DFT results

crystal; symmetry; case; functional; atomic volume [Å^3/atom]
CdHg5Te6; P3m1; -; PBEsol; 34.6
C4H12Cl6O4Ta2; P-1; -; MACE-MPA-0+D3(BJ) (machine-learned potential); 14.1
Ti4InN2S; P-6m2; biaxial ε_∥ = -1.2%, (11-20) plane; PBEsol; 12.7
ordered Ga0.75Al0.25N; P3m1; +0.8% [0001] uniaxial strain; r2SCAN; 11.2
AgCd2AlSe4; P1; -; PBEsol; 26.2
CsRbO2; C2/c; -; r2SCAN; 24.3
SbBS; R-3m; -; r²SCAN+rVV10; 17.7
CoCuIn; I4mm; external pressure of 4 GPa; HISS; 13.5